Simulation summary

CaCu5-type LaCu5 in P6/mmm, No. 191, substitutional Au on the Cu site (AuCu) (8-fold site), x_Au = 6.67%; GGA-PBE; density of states within about 0.4 eV of the Fermi level 0.594 states/eV per atom
Cd4SeS3 in P-43m; GGA-PBE; volume 27 Å³/atom